DFT results

| compound | space group | system | theory | remark | result |
|---|---|---|---|---|---|
| half-Heusler ZrNiSn | - | Cu dopant on a Ni site, 12.5% Cu | rSCAN | doubtful | total spin magnetic moment of the cell 0.244 Bohr magnetons; highest spin moment of any atom 0.015 Bohr magnetons |
| IrSn4 | Ccce | (110) surface, 5.6 Å film | PET-OMAD-S (machine-learned potential) | - | surface energy σ 0.60 J/m^2 |
| orthorhombic ordered TiSi0.5Ge0.5O4 | Immm, #71 | - | rigid-ion Morse (force field) | - | bulk modulus K 258 GPa |
| epsilon-FeSi-type NiSi(001) slab | - | 4.5 Å film | LDA | - | mean density of states in a window of roughly ±0.2 eV centred on EF 0.393 states/eV per atom |
| Hf3ZrCN3 | I4mm | - | PBE | - | mean density of states in a window of roughly ±0.4 eV centred on EF 0.251 states/eV per atom |
| SiGe15 | P3m1 | neutral Si-on-Ge antisite (site 4 of 15), 48-atom cell, Ge-rich | AM05 | doubtful: it includes the strain energy of another functional's geometry | formation energy -0.18 eV |
| SnPt2S2TeSe3 | - | atomically thin sheet | HSE06 | - | calculated electronic band gap 2.15 eV |
| monoclinic Sc2FeCoRh2 | C2/m, #12 | - | MS2 | - | mean density of states in a window of roughly ±0.4 eV centred on EF 0.675 states/eV per atom; spin polarization near EF 0.64 %; highest spin moment of any atom 2.475 Bohr magnetons |
| monoclinic HfO2 | P21/c | (001) surface, 5.3 Å film | PBE | doubtful: the cells may differ in a second way, such as a distortion that only some of them made, so their differences needn't come from the stated change | surface energy σ 1.17 J/m^2 |
| Ti4InAlC2 | P-6m2 | Zn substituting for Al, 1 in 4 | PBE+rVV10L | doubtful: it includes the strain energy of another functional's geometry | ΔE_sub 0.72 eV |
| cubic Au(110) slab | Im-3m, #229 | 11.5 Å film | LDA | - | mean density of states in a window of roughly ±0.2 eV centred on EF 0.299 states/eV per atom |
| orthorhombic BaAg2SnS4(010) slab | I222, #23 | 10.7 Å film | WC | - | E_vac − E_VBM 5.44 eV |
| tetragonal Pt5TlSi | P4/mmm, #123 | Pb dopant on a Tl site, under +2.25% of biaxial strain in the (001) plane (on the ordered crystal's own axes), 1 in 4 | PBEsol | - | unit-cell edge length a 4.048 Å; c 6.970 Å; average bond length at the dopant site (12 nearest neighbors) 2.897 Å; relative change in volume per atom 0.184 % |
| geikielite (MgTiO3) | - | (0001) surface, 9.2 Å film | PBEsol | - | surface energy σ 1.10 J/m^2 |
| β-NaFeO2-type LiInSe2 | - | - | r2SCAN | - | volume per atom 26.4 Å^3/atom |
| orthorhombic GeS | - | atomically thin sheet, 1 layer | LDA | doubtful: it relaxed to a cell whose proportions differ from the given one's by over 8% | cleavage energy 0.54 J/m^2 |